With rev-vdW-DF2, we obtain for the reaction Ru(dmpd)2* → Ru(CH$_{3}$C(CH$_{2}$)CHC(CH$_{2}$)CH$_{2}$)(dmpd)* + H* on Ru(10$\bar{1}$5) precovered with 5.9 CO per nm² (1.69 nm² cell, dmpd: 2,4-dimethylpentadienyl) (remark: this method missed its lab check on clean surfaces' barriers; it binds differently on the clean surface) a TS energy shift, covered minus clean surface, gas-referenced of 0.81 eV.